Computed values

B1 NZr | PBEsol | formation energy -1.97 eV per atom [measured: formation enthalpy -366 kJ/mol (cubic)]
CdCl2 in R-3m, sheet, 3 layers | HSE06@PBE | electron affinity 3.99 eV
CN₂Zr₃ in #164, neutral N-on-C antisite defect, 24 atoms per supercell, pure elements as reference | PET-OMat-S (machine-learned potential) | formation energy -1.68 eV
GaS in #186 | RPBE+D3 | hole mass (harmonic mean over directions) 0.474 m_e
orthorhombic PtSi in Pnma, neutral Si vacancy, 32-atom cell | SCAN | density of states within about 0.4 eV of the Fermi level 0.227 states/eV per atom
NbSi₆Ta₂ in #21 | r2SCAN | lattice constant a 4.785 Å | lattice constant b 8.290 Å | lattice constant c 6.563 Å
Cd8Te6SeS in F-43m | PBEsol | mean electron effective mass 0.05 electron masses
(010)-oriented SiTi surface in #65, 8.2 Å thin film | WC | density of states within about 0.2 eV of the Fermi level 0.879 states/eV per atom
Bi4Sb2Te9 in C2/m, sheet, 2 layers | PBE+D3 | ionization potential 4.86 eV
(110)-oriented LaOS surface in #64, 13.4 Å thin film | r2SCAN | surface energy 0.97 J/m²
ordered In₀.₅Ga₀.₅Se in #6, nanosheet, 2L | HSE06@PBE | ionization potential 5.90 eV
(100)-oriented CdS₃Zn₂ surface in #119, 5.9 Å thin film | HSE06@PBE | ionization potential 6.62 eV
BiGeInTe₄ in #160, nanosheet, 2L | HSE06 (remark: doubtful) | ionization potential 5.12 eV
ordered Hf₀.₅Zr₀.₅Br₄ in #3 | MACE-MPA-0+D3(BJ) (machine-learned potential) | shear modulus (Hill average) 7.12 GPa | Young's modulus (Hill average) 17.64 GPa | highest zone-centre vibration of the computed cell 283.5 cm⁻¹ | Poisson's ratio (Hill average) 0.239
Al₆As₃PSb₂ in #1, Sn replacing As (site 3 of 3), 1 in every 6 substituted | PBEsol (remark: doubtful: it includes the strain energy of another functional's geometry) | substitution energy 2.01 eV
MgZnNF in P-6m2, (11-20) surface, 3.5 Å film | PW91 | calculated band gap 2.48 eV